DFT results

We ran r²SCAN on NbWMoCr [F-43m] and found that its N_4d(EF) of Nb in states/(eV·Nb atom) is 0.24, its N_5d(EF) of W in states/(eV·W atom) is 0.31, its N_4d(EF) of Mo in states/(eV·Mo atom) is 0.48 and its N_3d(EF) of Cr in states/(eV·Cr atom) is 0.92.
When Zr4Zn [I4/m] is calculated with r²SCAN, the interband imaginary permittivity ε″ at 3 eV is 15 and the interband imaginary permittivity ε″ at 5 eV is 7.0.
When Y5ScIn3 [P-62m] is calculated with r²SCAN, the average Bader volume of Y is 20.0 Å³, the average Bader volume of Sc is 19.4 Å³ and the average Bader volume of In is 43.0 Å³.
We ran r²SCAN on Ti4CoNi [P4/mmm] and found that its μ_0M_s is 0.094 T and its Fermi-level spin polarization is 5 %.
When PaVI6 [P-31m] is calculated with r2SCAN+U+rVV10, the E_f is -0.99 eV/atom.
When La6NiRhIn2 [P-1] is calculated with r²SCAN, the cell volume per atom is 32.3 A^3/atom.
When Ra2CdB6O12 [R-3] is calculated with r²SCAN, the nearest-neighbour B–O distance is 1.32 Å, the nearest-neighbour Cd–O distance is 2.32 Å and the nearest-neighbour Ra–O distance is 2.85 Å.
When IrPtGe6S2 [P-1] is calculated with r²SCAN, the lightness (L*) is 75, the a* coordinate in CIELAB color space is -1, the color parameter b* is 0.00 and the C* (CIELAB color) is 1.
We ran r²SCAN on Y2TiPt3Ga4 [P-4m2] and found that its width of the hyperbolic region is 0.00 eV and its mean interband ε″ (800–2500 nm) is 36.
We ran r²SCAN on Ca3Ga2Al9 [Immm] and found that its Fermi-level density of states is 0.32 per eV per atom.
We ran r²SCAN on ScRuGa [P-62m] and found that its cell volume per atom is 16.2 A^3/atom.
When La2CuAu3Si4 [P-4m2] is calculated with r²SCAN, the lightness (L*) is 76, the a* coordinate in CIELAB color space is -2, the color parameter b* is -1 and the C* (CIELAB color) is 2.
When LaAg2O4 [I41/a] is calculated with r²SCAN, the E_f is -1.49 eV/atom.
We ran r2SCAN+rVV10 on C18H28N4O2S2Si [P-1] and found that its bulk/shear modulus ratio is 2.01, its longitudinal wave speed cL is 3.74 km/s, its transverse wave speed cT is 2.04 km/s, its vm is 2.28 km/s, its T_Debye is 323 K and its amorphous limit of the lattice thermal conductivity is 0.98 W/mK.
When AgAuIn2Se4 [I-42m] is calculated with r2SCAN+rVV10, the EFG Vzz (Ag) is -3.02 ×10²¹ V/m², the asymmetry parameter of the electric field gradient at Ag is 0.00, the EFG Vzz (In) is 1.75 ×10²¹ V/m², the asymmetry parameter of the electric field gradient at In is 0.00, the absolute value of the nuclear quadrupole coupling constant of indium is 32.6 MHz and the highest NQR transition frequency for In is 5.43 MHz.
When Ru5Rh [Cm] is calculated with r²SCAN, the cell volume per atom is 13.5 A^3/atom.